Simulation summary

GaAlP2 (P3m1), -2% biaxial strain in the (0001) plane
functional: GFN1-xTB (tight binding)
strain energy per atom: 8.933 meV per atom
average in-plane normal stress (+ tensile, − compressive): -3.408 GPa

monoclinic CaMg5Se6 (C2/m), ε_biax = +1.6% in the (100) plane, all other strains zero
functional: PET-MAD-S 1.6 (machine-learned potential)
strain energy per atom: 4.970 meV per atom
average in-plane normal stress (+ tensile, − compressive): 2.267 GPa

orthorhombic UAs2 (Pnma), +3.6% biaxial strain parallel to (100)
functional: SevenNet-0 (machine-learned potential)
strain energy per atom: 17.64 meV per atom
average in-plane normal stress (+ tensile, − compressive): 3.458 GPa

rhombohedral Pb7SSe4Te2 (R-3m), uniaxial [11-20] strain of +0.8%
functional: r²SCAN
strain energy per atom: 0.324 meV per atom
uniaxial stress σ (positive in tension): 0.442 GPa